Simulation summary

Task: estimate the PBEsol result for Zr3SiO8 (C2/m).
Answer: crystallographic density D_x 5.223 g/cc, average distance from each atom to its closest neighbor 1.917 angstrom, unit-cell parameter a 9.216 angstrom, lattice constant b 6.257 angstrom, c 4.740 angstrom and ∠(a, c) of the conventional cell 90.28 degrees

Task: estimate the PBE result for HfN (hafnium nitride) (P6₃/mmc, no. 194) (initially NiAs-type).
Answer: crystallographic density D_x 13.10 g/cc, average distance from each atom to its closest neighbor 2.307 angstrom, unit-cell parameter a 3.154 angstrom, c 5.664 angstrom and minimum nearest-neighbour distance for Hf 2.307 angstrom
Experiment gives HfN (Fm-3m) a density of 14 g/cm³ (theoretical density).

Q: What does PBEsol give for MnTe (manganese telluride) (P6₃/mmc, no. 194) (under uniaxial strain of +1% in the [112̄0] direction) (remark: not the ground state)?
A: The crystallographic density D_x is 7.239 g/cc and the mean transverse strain ε_trans is -0.283 %.
In the lab, unstrained MnTe (hexagonal, P63/mmc) shows a density of 6 g/cm³ (298 K).

Task: estimate the PBE result for HgS₂ (Pa3̄, no. 205).
Answer: crystallographic density D_x 6.276 g/cc, average distance from each atom to its closest neighbor 2.306 angstrom, unit-cell parameter a 6.543 angstrom and mean bond length between the Hg site and its 6 nearest neighbours 2.807 angstrom

Task: estimate the PBE result for PtSn4-type IrSn₄.
Answer: crystallographic density D_x 9.276 g/cc, average distance from each atom to its closest neighbor 2.784 angstrom, unit-cell parameter a 6.425 angstrom, lattice constant b 11.68 angstrom, c 6.368 angstrom and mean bond length between the Ir site and its 8 nearest neighbours 2.787 angstrom

Q: What does PBEsol give for Cd2ScAl3O8 (R-3m)?
A: The crystallographic density D_x is 5.125 g/cc, the average distance from each atom to its closest neighbor is 1.977 angstrom, the unit-cell parameter a is 5.940 angstrom, the c is 15.23 angstrom and the mean bond length between the Cd site and its 4 nearest neighbours is 2.138 angstrom.

Q: What does PBE give for Cr₂WTa₃C₆ (P3, no. 143)?
A: The crystallographic density D_x is 11.26 g/cc, the average distance from each atom to its closest neighbor is 2.038 angstrom, the unit-cell parameter a is 5.179 angstrom, the c is 5.729 angstrom and the mean bond length between the W site and its 6 nearest neighbours is 2.138 angstrom.

Task: estimate the PBEsol result for Na₅MnO₅ (C2/c, no. 15) (antiferromagnetic order between adjacent (001) planes).
Answer: crystallographic density D_x 2.914 g/cc and average distance from each atom to its closest neighbor 1.997 angstrom

Q: What does PBEsol give for ZrSnSi2O8 (Pm)?
A: The crystallographic density D_x is 5.392 g/cc, the average distance from each atom to its closest neighbor is 1.864 angstrom, the unit-cell parameter a is 4.455 angstrom, the lattice constant b is 2.974 angstrom, the c is 9.159 angstrom and the ∠(a, c) of the conventional cell is 90.01 degrees.

Q: What does PBE give for B2 ScRu (Pm3̄m, no. 221) (under uniaxial strain of -2.4% in the [001] direction)?
A: The crystallographic density D_x is 7.418 g/cc, the average distance from each atom to its closest neighbor is 2.770 angstrom, the shortest Ru–X distance (X in the first shell) is 2.770 angstrom, the maximum first-shell Ru–neighbour separation r_max is 2.770 angstrom and the mean transverse strain ε_trans is 0.665 %.
As measured, unstrained ScRu (B2, Pm-3m) has a density of 7.4 g/cm³.

Task: estimate the PBE result for TaNbVN3 (P-6m2) (P-6m2 order with 0% unlike pairs).
Answer: crystallographic density D_x 9.912 g/cc, average distance from each atom to its closest neighbor 2.178 angstrom, unit-cell parameter a 2.901 angstrom and c 16.86 angstrom

Task: estimate the PBE result for TaVSe₅ (Pm, no. 6).
Answer: crystallographic density D_x 5.536 g/cc, average distance from each atom to its closest neighbor 2.463 angstrom, unit-cell parameter a 4.958 angstrom, lattice constant b 4.706 angstrom, c 8.139 angstrom and ∠(a, c) of the conventional cell 98.15 degrees

Q: What does PBE give for MnFePd₂ (I4̄m2, no. 119)?
A: The crystallographic density D_x is 9.371 g/cc, the average distance from each atom to its closest neighbor is 2.663 angstrom, the unit-cell parameter a is 3.766 angstrom and the mean bond length between the Pd site and its 12 nearest neighbours is 2.729 angstrom.

Q: What does PBE give for D023 MnPd₃ (antiferromagnetic order between adjacent (110) planes)?
A: The crystallographic density D_x is 10.29 g/cc and the average distance from each atom to its closest neighbor is 2.768 angstrom.

Task: estimate the rev-vdW-DF2 result for ZnSnPb₂O₄ (I4mm, no. 107).
Answer: crystallographic density D_x 7.304 g/cc, average distance from each atom to its closest neighbor 2.193 angstrom, unit-cell parameter a 3.959 angstrom, c 19.22 angstrom and mean bond length between the Pb site and its 4 nearest neighbours 2.331 angstrom

Task: estimate the PBEsol result for InAlO3 (R3m).
Answer: crystallographic density D_x 5.558 g/cc, average distance from each atom to its closest neighbor 1.973 angstrom, unit-cell parameter a 3.282 angstrom, c 36.47 angstrom and mean first-shell distance at the In site 2.131 angstrom

Q: What does PBEsol give for MnFeIr3Ni3 (P-4m2)?
A: The crystallographic density D_x is 14.85 g/cc, the average distance from each atom to its closest neighbor is 2.550 angstrom, the unit-cell parameter a is 3.631 angstrom, the c is 7.325 angstrom and the mean bond length between the Ir site and its 12 nearest neighbours is 2.583 angstrom.

Q: What does PBEsol give for AgAu₂N (P4/mmm, no. 123)?
A: The crystallographic density D_x is 11.24 g/cc, the average distance from each atom to its closest neighbor is 2.114 angstrom, the unit-cell parameter a is 4.192 angstrom, the c is 4.338 angstrom and the mean bond length between the Au site and its 2 nearest neighbours is 2.096 angstrom.

Task: estimate the PBEsol result for S (sulfur) (Pm3̄m, no. 221).
Answer: crystallographic density D_x 3.253 g/cc, average distance from each atom to its closest neighbor 2.539 angstrom, unit-cell parameter a 2.539 angstrom and mean bond length between the S site and its 6 nearest neighbours 2.539 angstrom
In the lab, S (rhombic α, Fddd) shows a density of 2.07 g/cm³ (293 K).

Q: What does PBEsol give for ScBiAl₂O₆ (R3, no. 146)?
A: The crystallographic density D_x is 6.485 g/cc, the average distance from each atom to its closest neighbor is 1.953 angstrom, the unit-cell parameter a is 5.217 angstrom, the c is 13.16 angstrom and the mean bond length between the Bi site and its 6 nearest neighbours is 2.385 angstrom.

Task: estimate the PBEsol result for ordered In₁.₅Al₁.₅NSb₂ (P3m1, no. 156).
Answer: crystallographic density D_x 5.269 g/cc, average distance from each atom to its closest neighbor 2.394 angstrom, unit-cell parameter a 4.046 angstrom, c 20.90 angstrom and mean bond length between the Sb site and its 4 nearest neighbours 2.688 angstrom

Task: estimate the PBEsol result for ordered Sn₀.₅Ge₀.₅ (P6₃mc, no. 186) (at p = 6 GPa).
Answer: crystallographic density D_x 6.115 g/cc, average distance from each atom to its closest neighbor 2.563 angstrom and minimum nearest-neighbour distance for Sn 2.563 angstrom

Q: What does r²SCAN give for ordered Si₀.₅Sn₀.₅ (C2/m, no. 12)?
A: The crystallographic density D_x is 4.521 g/cc, the average distance from each atom to its closest neighbor is 2.481 angstrom, the unit-cell parameter a is 13.97 angstrom, the lattice constant b is 4.255 angstrom, the c is 7.354 angstrom and the ∠(a, c) of the conventional cell is 99.38 degrees.

Q: What does PBEsol give for CoIrCuAl (I4̄m2, no. 119)?
A: The crystallographic density D_x is 11.46 g/cc, the average distance from each atom to its closest neighbor is 2.591 angstrom, the unit-cell parameter a is 3.689 angstrom, the c is 7.277 angstrom and the mean bond length between the Ir site and its 12 nearest neighbours is 2.597 angstrom.

Task: estimate the PBE result for HfCo3C2 (P6/mmm).
Answer: crystallographic density D_x 10.73 g/cc, average distance from each atom to its closest neighbor 2.144 angstrom, unit-cell parameter a 4.816 angstrom, c 2.922 angstrom and mean bond length between the C site and its 6 nearest neighbours 2.017 angstrom

Q: What does PBE give for Li₄CaCdSi₂ (R3̄m, no. 166)?
A: The crystallographic density D_x is 2.836 g/cc, the average distance from each atom to its closest neighbor is 2.714 angstrom, the unit-cell parameter a is 4.573 angstrom, the c is 22.93 angstrom and the mean bond length between the Si site and its 14 nearest neighbours is 3.014 angstrom.

Task: estimate the rev-vdW-DF2 result for MoReSe4 (P-6m2).
Answer: crystallographic density D_x 8.008 g/cc, average distance from each atom to its closest neighbor 2.537 angstrom, unit-cell parameter a 3.318 angstrom, c 13.01 angstrom and mean bond length between the Se site and its 3 nearest neighbours 2.537 angstrom

Q: What does PBE+D3(BJ) give for TaSnS3Se (P3m1)?
A: The crystallographic density D_x is 6.123 g/cc, the average distance from each atom to its closest neighbor is 2.545 angstrom, the unit-cell parameter a is 3.540 angstrom, the c is 11.86 angstrom and the mean bond length between the Ta site and its 6 nearest neighbours is 2.508 angstrom.

Q: What does PBEsol give for NiFe (R3̄m, no. 166)?
A: The crystallographic density D_x is 8.855 g/cc, the average distance from each atom to its closest neighbor is 2.469 angstrom, the unit-cell parameter a is 2.469 angstrom, the c is 12.21 angstrom and the minimum nearest-neighbour distance for Ni is 2.469 angstrom.
Experimentally, NiFe (tetrataenite, P4/mmm) has a density of 8.28 g/cm³.

Task: estimate the PBEsol result for ZrNb₃O₈ (Pmm2, no. 25).
Answer: crystallographic density D_x 3.699 g/cc, average distance from each atom to its closest neighbor 1.934 angstrom, unit-cell parameter a 4.086 angstrom, lattice constant b 6.583 angstrom, c 8.311 angstrom and mean bond length between the Nb site and its 5 nearest neighbours 1.982 angstrom

Q: What does PBE give for SrHgBi (P63/mmc)?
A: The crystallographic density D_x is 8.279 g/cc, the average distance from each atom to its closest neighbor is 3.274 angstrom, the unit-cell parameter a is 5.316 angstrom, the c is 8.151 angstrom and the mean bond length between the Hg site and its 3 nearest neighbours is 3.069 angstrom.

Q: What does PBEsol give for KCu3O2 (R-3m)?
A: The crystallographic density D_x is 4.445 g/cc, the average distance from each atom to its closest neighbor is 1.947 angstrom and the unit-cell parameter a is 6.128 angstrom.